According to ωB97M-V//ωB97X-D3(BJ), gaseous Ir(NMe2) (name: (dimethylamido)iridium) has an Ir 5d character of the added electron's orbital in the geometry-optimised anion of 71 %, an Ir 6s character of the added electron's orbital in the geometry-optimised anion of 11 %, a N 2p character of the added electron's orbital in the geometry-optimised anion of 9 %, an excess-electron MO fraction outside the free atoms' occupied AO shells (optimized anion) of 4 % and an excess-electron orbital RMS radius (optimised anion) of 1.6 Å.